1. Ti₅Co₃ [P6₃/mcm, #193], neutral cobalt vacancy defect, 32-atom host supercell, Ti-rich regime: PBEsol formation enthalpy 1.1 eV
2. Cs₂PtH₄ [P4₂/mnm, #136], substitutional copper on the platinum site, 1 out of 4: r2SCAN substitution energy 2.9 eV
3. CrCoTe₂Br₂ [P1̄, #2]: HISS maximum atom-resolved spin moment 3.410 Bohr magnetons
4. SrRhF₆ [R3̄m, #166], neutral fluorine vacancy defect, 24-atom host supercell: HISS net spin magnetisation per cell 2 Bohr magnetons, maximum atom-resolved spin moment 0.719 Bohr magnetons
5. MgCo₄Ga₃ [R3̄m, #166]: r2SCAN N(E) within ~0.2 eV of EF 0.285 states/eV per atom, Voigt–Reuss–Hill shear modulus 105.4 GPa, Young's modulus (Voigt–Reuss–Hill average) 264.0 GPa, C11 332.1 GPa, C12 109.7 GPa, C13 90.18 GPa
6. (112̄0)-oriented Sc₄Zn₃Al surface [R3̄m, #166], 9.4 Å slab: HSE06 N(E) within ~0.2 eV of EF 0.739 states/eV per atom
7. beryllium selenide [P4/nmm, #129], substitutional phosphorus on the selenium site, 1 out of 16: HSE06+D3(BJ) (remark: doubtful: it includes the strain energy of another functional's geometry) substitution energy 2.8 eV
8. Y₄PdAg₂Ga [R3̄m, #166], substitutional indium on the gallium site, 1 out of 4: r2SCAN+rVV10 N(E) within ~0.4 eV of EF 0.603 states/eV per atom
9. CdHg₂ZnTe₄ [Cm, #8]: r2SCAN atomic volume 34 Å3/atom
10. SrMg2H6 [P4/mmm]: LDA+SOC calculated max. energy gap near EF 2.365 eV, calculated energy separation between the highest filled and lowest empty states 2.365 eV
11. (100)-oriented Fe₃Ni₄Ga surface [I4/mmm, #139], 7.1 Å slab: r2SCAN N(E) within ~0.2 eV of EF 0.744 states/eV per atom, spin polarisation near the Fermi level -57.55 %, maximum atom-resolved spin moment 3.230 Bohr magnetons
12. MnFeNi5Ga [Amm2]: LDA magnetization M 0.9 Bohr magnetons per atom
13. CaNi4Au8 [C2/m], neutral Ca-on-Ni antisite, 26-atom cell, from the pure elements: PBEsol formation enthalpy 0.1 eV
14. GdP5 [P21/m], Ca substituting for Gd, 1 in 6: PBEsol length of lattice vector a 4.764 angstrom, lattice parameter b 9.421 angstrom, c 5.360 angstrom, average nearest-neighbor distance at the 8-coordinate dopant site 2.970 angstrom, per-atom volume change ΔV/V0 -1.490 %
15. CuGaW2O8 [C2/c], N substituting for O (next to 1 Cu and 2 W), 1 in 32: r2SCAN length of lattice vector a 9.200 angstrom, lattice parameter b 11.35 angstrom, c 4.920 angstrom, average nearest-neighbor distance at the 3-coordinate dopant site 1.930 angstrom, per-atom volume change ΔV/V0 -0.195 %
16. (010)-oriented Au₄CuGa surface [Cmmm, #65], 21.7 Å slab: r2SCAN+D3(BJ)-ATM (remark: doubtful) N(E) within ~0.2 eV of EF 0.246 states/eV per atom